{"compound": "a-InGaZnO (In:Ga:Zn = 1:3:6)", "system": "Zn atom (bonded to 5 O; to 4 O without the defect; 3.84 Å from the defect) at interstitial H (charge -1; as a hydroxyl; nearest metals Zn at 2.4 Å, Zn at 2.5 Å, Zn at 2.6 Å, Ga at 2.6 Å and Zn at 3.0 Å)", "method": "HSE06 on r2SCAN geometries", "remark": "such values missed their lab check; a learned potential made the glass; metals trap two of the electrons, and in HSE06 such forms are almost never as stable as charge +1; includes a lasting rearrangement of the glass", "quadrupole coupling C_Q of ⁶⁷Zn [MHz]": 31.7}
{"compound": "InGaZnO4 in the amorphous state", "system": "Zn atom (bonded to 4 O; to 3 O without the defect; 3.08 Å from the defect) at an O vacancy holding one H (charge -1; as H on metal; the missing O was bonded to 2 Ga and 1 Zn; nearest metals Ga at 1.9 Å, Zn at 2.1 Å, Ga at 2.7 Å, Ga at 3.1 Å and Zn at 3.4 Å)", "method": "HSE06 on r2SCAN geometries", "remark": "such values missed their lab check; a learned potential made the glass; it may ionize in a larger cell; metals trap two of the electrons, and in HSE06 such forms are almost never as stable as charge +1", "quadrupole coupling C_Q of ⁶⁷Zn [MHz]": 43.2}
{"compound": "a-In-Zn-O (cation ratio In:Zn = 1:5)", "system": "Zn atom (bonded to 4 O; to 5 O without the defect; 2.69 Å from the defect) at interstitial H (charge +1; as a hydroxyl; nearest metals Zn at 2.4 Å, Zn at 2.4 Å, Zn at 2.6 Å, Zn at 2.7 Å and Zn at 2.7 Å)", "method": "DFT (r2SCAN)", "remark": "such values missed their lab check; a learned potential made the glass", "quadrupole coupling C_Q of ⁶⁷Zn [MHz]": 23.6, "field-gradient asymmetry η": 0.32}
{"compound": "a-InGaZnO (In:Ga:Zn = 4:2:3)", "system": "Zn atom (bonded to 4 O at 1.93 to 2.09 Å), quenched sample no. 4, free of defects", "method": "r2SCAN with semicore states", "remark": "such values missed their lab check; a learned potential made the glass", "quadrupole coupling C_Q of ⁶⁷Zn [MHz]": 22.1}
{"compound": "a-Ga-Zn-O (cation ratio Ga:Zn = 1:5)", "system": "Zn atom (bonded to 4 O; 3.84 Å from the defect) at interstitial H (charge -1; as H on metal; nearest metals Zn at 1.6 Å, Zn at 1.7 Å, Zn at 2.2 Å, Zn at 2.8 Å and Zn at 3.2 Å)", "method": "HSE06 on r2SCAN geometries", "remark": "such values missed their lab check; a learned potential made the glass; usually not the lowest form at this charge; includes a lasting rearrangement of the glass", "quadrupole coupling C_Q of ⁶⁷Zn [MHz]": 30.6}
{"compound": "a-InGaZnO (In:Ga:Zn = 2:1:1)", "system": "Zn atom (bonded to 4 O at 1.90 to 2.09 Å), quenched sample no. 3, free of defects", "method": "HSE06 on r2SCAN geometries", "remark": "such values missed their lab check; a learned potential made the glass", "quadrupole coupling C_Q of ⁶⁷Zn [MHz]": 27.4}
{"compound": "amorphous In-Ga-Zn oxide (In:Ga:Zn = 2:1:3)", "system": "Zn atom (bonded to 4 O; 3.77 Å from the defect) at an O vacancy (charge 0; the missing O was bonded to 2 In, 1 Ga and 1 Zn; nearest metals In at 1.9 Å, In at 2.2 Å, Ga at 2.4 Å, Zn at 3.0 Å and Zn at 3.4 Å)", "method": "DFT (r2SCAN)", "remark": "such values missed their lab check; a learned potential made the glass; includes a lasting rearrangement of the glass", "quadrupole coupling C_Q of ⁶⁷Zn [MHz]": -32.8, "field-gradient asymmetry η": 0.64}
{"compound": "a-InGaZnO (In:Ga:Zn = 1:1:2)", "system": "Zn atom (bonded to 4 O at 1.90 to 2.03 Å) (the higher in coupling of 2 such), quenched sample no. 1, free of defects", "method": "LAK on r2SCAN geometries", "remark": "such values missed their lab check; a learned potential made the glass", "quadrupole coupling C_Q of ⁶⁷Zn [MHz]": 20.1}
{"compound": "a-InGaZnO (In:Ga:Zn = 1:2:1)", "system": "Zn atom (bonded to 4 O; 3.77 Å from the defect) at interstitial H (charge +1; as a hydroxyl; nearest metals Ga at 2.5 Å, Ga at 2.5 Å, In at 2.6 Å, Ga at 2.9 Å and Ga at 3.3 Å)", "method": "LAK on r2SCAN geometries", "remark": "such values missed their lab check; a learned potential made the glass", "quadrupole coupling C_Q of ⁶⁷Zn [MHz]": -18.8}
{"compound": "amorphous In-Ga-Zn oxide (In:Ga:Zn = 5:1:6)", "system": "Zn atom (bonded to 4 O at 1.97 to 2.04 Å), defect-free, quenched sample 1", "method": "DFT (r2SCAN)", "remark": "such values missed their lab check; a learned potential made the glass", "quadrupole coupling C_Q of ⁶⁷Zn [MHz]": 11.4, "field-gradient asymmetry η": 0.61}
{"compound": "a-InGaZnO (In:Ga:Zn = 3:2:1)", "system": "Zn atom (bonded to 5 O at 1.99 to 2.15 Å), quenched sample no. 1, free of defects", "method": "HSE06 on r2SCAN geometries", "remark": "such values missed their lab check; a learned potential made the glass", "quadrupole coupling C_Q of ⁶⁷Zn [MHz]": 17.8}
{"compound": "a-InGaZnO (In:Ga:Zn = 2:2:1)", "system": "Zn atom (bonded to 4 O at 1.91 to 2.09 Å), quenched sample no. 6, free of defects", "method": "r2SCAN with semicore states", "remark": "such values missed their lab check; a learned potential made the glass; the sign means little, as η is near 1", "quadrupole coupling C_Q of ⁶⁷Zn [MHz]": 20.7}
{"compound": "a-In-Zn-O (cation ratio In:Zn = 1:3)", "system": "Zn atom (bonded to 3 O; to 4 O without the defect; 2.82 Å from the defect) at an O vacancy holding one H (charge -1; as H on metal; the missing O was bonded to 4 Zn; nearest metals Zn at 1.3 Å, Zn at 1.7 Å, Zn at 1.7 Å, Zn at 2.8 Å and In at 3.3 Å)", "method": "LAK on r2SCAN geometries", "remark": "such values missed their lab check; a learned potential made the glass; it may ionize in a larger cell; metals trap two of the electrons, and in HSE06 such forms are almost never as stable as charge +1; includes a lasting rearrangement of the glass", "quadrupole coupling C_Q of ⁶⁷Zn [MHz]": 53.8}
{"compound": "amorphous Ga-Zn oxide (Ga:Zn = 1:2)", "system": "Zn atom (bonded to 4 O at 1.95 to 2.02 Å), defect-free, quenched sample 2", "method": "r2SCAN with semicore states", "remark": "such values missed their lab check; a learned potential made the glass", "quadrupole coupling C_Q of ⁶⁷Zn [MHz]": 8.1}
{"compound": "amorphous In-Ga-Zn oxide (In:Ga:Zn = 1:1:4)", "system": "Zn atom (with a share of the trapped electrons; neighbours O at 1.92 and 1.99 Å; nearest metal In at 2.63 Å; 1.77 Å from the defect) at an O vacancy holding one H (charge -1; as H on metal; the missing O was bonded to 1 In and 3 Zn; nearest metals Zn at 1.6 Å, Zn at 1.8 Å, In at 2.0 Å, Zn at 2.1 Å and Zn at 3.5 Å)", "method": "DFT (r2SCAN)", "remark": "such values missed their lab check; a learned potential made the glass; it may ionize in a larger cell; metals trap two of the electrons, and in HSE06 such forms are almost never as stable as charge +1", "quadrupole coupling C_Q of ⁶⁷Zn [MHz]": 43.6, "field-gradient asymmetry η": 0.42}
{"compound": "a-In-Zn-O (cation ratio In:Zn = 1:2)", "system": "Zn atom (bonded to 5 O; to 4 O without the defect; 3.81 Å from the defect) at an O vacancy (charge +2; the missing O was bonded to 1 In and 3 Zn; nearest metals In at 2.3 Å, Zn at 2.4 Å, Zn at 2.5 Å, Zn at 2.7 Å and Zn at 3.3 Å)", "method": "DFT (r2SCAN)", "remark": "such values missed their lab check; a learned potential made the glass", "quadrupole coupling C_Q of ⁶⁷Zn [MHz]": -9.7, "field-gradient asymmetry η": 0.89}
{"compound": "a-In-Zn-O (cation ratio In:Zn = 1:1)", "system": "Zn atom (bonded to 4 O; to 5 O without the defect; 2.28 Å from the defect) at interstitial H (charge +1; as a hydroxyl; nearest metals Zn at 2.3 Å, Zn at 2.5 Å, In at 2.6 Å, Zn at 2.9 Å and In at 2.9 Å)", "method": "DFT (r2SCAN)", "remark": "such values missed their lab check; a learned potential made the glass", "quadrupole coupling C_Q of ⁶⁷Zn [MHz]": -15.4, "field-gradient asymmetry η": 0.75}
{"compound": "a-InGaZnO (In:Ga:Zn = 4:1:1)", "system": "Zn atom (bonded to 4 O at 1.89 to 2.13 Å), quenched sample no. 3, free of defects", "method": "LAK on r2SCAN geometries", "remark": "such values missed their lab check; a learned potential made the glass", "quadrupole coupling C_Q of ⁶⁷Zn [MHz]": 23.3}
{"compound": "a-InGaZnO (In:Ga:Zn = 3:1:2)", "system": "Zn atom (bonded to 4 O; 3.31 Å from the defect) at an O vacancy holding one H (charge -1; as H on metal; the missing O was bonded to 3 In; nearest metals In at 1.5 Å, In at 2.2 Å, Ga at 2.5 Å, In at 2.7 Å and In at 3.5 Å)", "method": "LAK on r2SCAN geometries", "remark": "such values missed their lab check; a learned potential made the glass; it may ionize in a larger cell; metals trap two of the electrons, and in HSE06 such forms are almost never as stable as charge +1; includes a lasting rearrangement of the glass", "quadrupole coupling C_Q of ⁶⁷Zn [MHz]": -27.9}
{"compound": "a-InGaZnO (In:Ga:Zn = 5:1:3)", "system": "Zn atom (bonded to 4 O at 1.94 to 2.06 Å), quenched sample no. 4, free of defects", "method": "r2SCAN with semicore states", "remark": "such values missed their lab check; a learned potential made the glass", "quadrupole coupling C_Q of ⁶⁷Zn [MHz]": 22.2}
{"compound": "a-InGaZnO (In:Ga:Zn = 1:3:2)", "system": "Zn atom (bonded to 4 O at 1.90 to 2.04 Å), quenched sample no. 7, free of defects", "method": "HSE06 on r2SCAN geometries", "remark": "such values missed their lab check; a learned potential made the glass", "quadrupole coupling C_Q of ⁶⁷Zn [MHz]": 23.9}
{"compound": "amorphous Ga-Zn oxide (Ga:Zn = 5:1)", "system": "Zn atom (bonded to 5 O; to 4 O without the defect; 2.72 Å from the defect) at interstitial H (charge -1; as a hydroxyl; nearest metals Ga at 2.6 Å, Zn at 2.7 Å, Ga at 3.1 Å, Ga at 3.2 Å and Ga at 3.3 Å)", "method": "DFT (r2SCAN)", "remark": "such values missed their lab check; a learned potential made the glass; metals trap two of the electrons, and in HSE06 such forms are almost never as stable as charge +1; includes a lasting rearrangement of the glass", "quadrupole coupling C_Q of ⁶⁷Zn [MHz]": 15.5, "field-gradient asymmetry η": 0.87}